Computed values

At the transition-state theory on RPBE//r2SCAN+rVV10 level, the reaction AlCl3(g) → AlCl2* + Cl* (dissociative adsorption) at the two atoms of one dimer (bare Si and bare Si) on silicon (001)-2x1 passivated with hydrogen except at the sites involved (simulation box cross-sectional area: 2.36 nm2) (remark: r2SCAN+rVV10 missed its lab check on barriers; the saddle may be that of another motion) shows a log10 of the first-order rate constant in s⁻¹ for barrier crossing from the adsorbed state at 400 °C of 12.1, a log10 of the first-order rate constant in s⁻¹ for barrier crossing from the adsorbed state at 600 °C of 12.2, a log10 of the first-order rate constant in s⁻¹ for barrier crossing from the adsorbed state at 800 °C of 12.3 and a log10 of the first-order rate constant in s⁻¹ for barrier crossing from the adsorbed state at 1000 °C of 12.3.
At the transition-state theory on rev-vdW-DF2//r2SCAN+rVV10 level, the reaction O-H* + (O)2ZrCl2* → (O)3ZrCl* + HCl (later ligand exchange; following O-H* + ZrCl4 → O-ZrCl3* + HCl and then O-H* + O-ZrCl3* → (O)2ZrCl2* + HCl; the grafted Zr is bonded to two O and one OH of the surface) on amorphous SiO2 surface bearing 4.1 OH groups per nm² (slab model with a 1.45 nm² lateral cell) (remark: r2SCAN+rVV10 missed its lab check on barriers; one patch of a glass that a learned potential made; the products lie above the transition state) shows a lg(k/s⁻¹) at 100 °C of 2.7, a lg(k/s⁻¹) at 200 °C of 4.9, a lg(k/s⁻¹) at 300 °C of 6.4 and a lg(k/s⁻¹) at 400 °C of 7.5.